Simulation summary

According to harmonic transition-state theory on r2SCAN+rVV10//rev-vdW-DF2, the reaction acac* + CH3CH2OH* → Hacac* + CH3CH2O* on Rh(111) (Hacac: acetylacetone (enol), acac: acetylacetonate) (remark: the same calculation in rev-vdW-DF2 missed its lab check on barriers; a lower minimum lies just before the saddle; the slab's lower magnetic state isn't used) has a log10 of the forward rate constant in s⁻¹ at 200 °C, per site at unit coverages of 11.4, a log10 of the forward rate constant in s⁻¹ at 300 °C, per site at unit coverages of 11.4 and a log10 of the forward rate constant in s⁻¹ at 400 °C, per site at unit coverages of 11.5.
At the harmonic transition-state theory on rev-vdW-DF2 level, the bond scission of adsorbed CH3C(CH)OH that gives CH3C(CH)O* and H* on ruthenium (10-15) (remark: this method missed its lab check on barriers) shows a log10(k_1/s⁻¹), forward step, T = 200 °C of 10.3, a log10(k_1/s⁻¹), forward step, T = 300 °C of 10.9, a log10(k_1/s⁻¹), forward step, T = 400 °C of 11.3 and a lg(k_rev/s⁻¹) at 300 °C, site-normalised, unit coverages of 3.6.
At the harmonic transition-state theory on RPBE//rev-vdW-DF2 level, the elementary step *Al(CH3)3 + *MoO2Cl2 → *Al(CH3)3Cl + *MoO2Cl on the Mo(111) surface (remark: only an estimate, as no saddle converged) shows a log10 of the forward rate constant in s⁻¹ at 200 °C, per site at unit coverages of -14.5, a log10 of the forward rate constant in s⁻¹ at 300 °C, per site at unit coverages of -9.8, a log10 of the forward rate constant in s⁻¹ at 400 °C, per site at unit coverages of -6.4 and a lg(k_rev/s⁻¹) at 300 °C, site-normalised, unit coverages of -4.5.